Calculated properties

crystal; symmetry; system; functional; CBM depth below vacuum [eV]
Sr2HfGeO6; P4/mmm; (001) surface, ending in HfO2 over SrO, from the bulk band edges; r2SCAN meta-GGA; 2.5
Cs2Cr(SO4)2·6H2O; P21/c; (010) surface, ending in O over H, from the bulk band edges; HSE06 hybrid DFT; 1.1
trigonal yttrium(III) fluoride; P-3c1, trigonal; (10-11) slab, F termination above a half layer of F, a half layer of F and Y, from the bulk band edges; r2SCAN meta-GGA; 1.1
HfZr3O8; I-42m; (001) surface, ending in 2 O over 2 Zr, from the bulk band edges; r2SCAN meta-GGA; 3.5
cubic barium yttrium niobate; Fm-3m, cubic; (111) slab, a half layer of Y termination above BaO3, from the bulk band edges; HSE06 hybrid DFT; -0.8
half-Heusler ZrRhBi; -; (110) slab, ZrRhBi termination above ZrRhBi, from the bulk band edges; r2SCAN meta-GGA; 3.0
rhombohedral Ag6VF12; R-3, rhombohedral; (11-20) slab, Ag termination above F and AgF, from the bulk band edges; r2SCAN meta-GGA; 6.1
Cu2GaAlSe4; I-42m; (102) surface, ending in Cu2GaAlSe4 over Cu2GaAlSe4, from the bulk band edges; r2SCAN meta-GGA; 4.4
monoclinic BaSb2F8; C2/m, monoclinic; (100) slab, F termination above Sb, from the bulk band edges; HSE06 hybrid DFT; 2.6
BiCuSe2; Pnma; (102) surface, ending in Se over 2 Cu, from the bulk band edges; HSE06 hybrid DFT; 4.2
orthorhombic Ba2ZnS3; Pnma, orthorhombic; (100) slab, Ba termination above S (out of ZnS), a half layer of Ba, S, Zn (out of ZnS) and S, from the bulk band edges; r2SCAN+rVV10; 0.6
orthorhombic barium hydroxide bromide; Pnma, orthorhombic; (100) slab, H termination above Ba, from the bulk band edges; HSE06 hybrid DFT; 0.2